formula; space group; case; method; remark; result; observed
Sr2MnZnO2S2; P3m1; -; WC; -; net magnetic moment 0.62 μB per atom; -
Sr₂AgPdAu₈; P-6m2, #187; superlattice with 2/2 periodicity; r2SCAN; -; density of states within about 0.4 eV of the Fermi level 0.336 states/eV per atom; -
beta-Cr₂N; P-31m, #162; -; HSE06; -; theoretical band gap 0.00 eV; band gap 0 eV (metallic, no gap)
GdYRu₂Pd₂; Pmma, #51; superlattice with 2/2 periodicity; PBEsol; -; mean distance from Gd to its 16 nearest neighbours 3.159 Å; -
Co₃Cu; Imm2, #44; -; MACE-MPA-0 (machine-learned potential); -; volume 11.1 Å³ per atom; -
ordered PbCd₀.₅Hg₀.₅S₁.₅Se₀.₅; R3m, #160; superlattice with 1/1 periodicity; PBEsol; doubtful: the gap is so narrow that the bands may be inverted; mean electron effective mass 0.20 electron masses; -
ordered RuSi₀.₅Ge₀.₅; R-3m, #166; superlattice with 2/2 periodicity; PET-MAD-S 1.6 (machine-learned potential); -; bulk modulus 215 GPa; -
Co₂CuAl₃; Cmmm, #65; -; PBEsol; -; density of states within about 0.4 eV of the Fermi level 0.531 states/eV per atom; -